With r2SCAN+rVV10, we obtain for WO3(001) covered by HfRu(100) (remark: this method failed a lab check: work of separation) an interface separation energy of 2.66 J/m². Calculations on R3m GeTe(11-20) on P-4m2 InGaAs2(100) [zincblende (110)] with r2SCAN+rVV10 yield an interface separation energy of 0.55 J/m², a shortest interatomic distance across the interface of 2.54 Å and a potential step due to the interface dipole of 0.35 eV.